{"formula": "Bi2S2Se", "case": "selenium-site bromine (BrSe) in a sheet, substitution level 1/7", "xc": "PBEsol+D3(BJ)", "work function [eV]": 4.82}
{"formula": "Cu3TiHf(100) slab", "sg": "P4/nmm, no. 129", "case": "9.5-Å-thick slab", "xc": "r²SCAN+SOC", "density of states within about 0.2 eV of the Fermi level [states/eV per atom]": 0.631}
{"formula": "Zn2Pd9Ta", "sg": "P4/mmm, no. 123", "case": "neutral palladium vacancy (VPd) (site 1 of 4), 48-atom supercell, referenced to the pure elements", "xc": "HSE06 hybrid DFT", "remark": "doubtful: it includes the strain energy of another functional's geometry", "formation energy [eV]": 1.91}
{"formula": "Na2HOBr", "sg": "P2_1/m, no. 11", "case": "neutral sodium vacancy (VNa) (4-fold site), periodic cell with 30 atoms", "xc": "HSE06 hybrid DFT", "computed widest gap near the Fermi level [eV]": 4.660, "computed gap between filled and empty levels [eV]": 0.000, "largest spin moment on one atom [μB]": 0.180}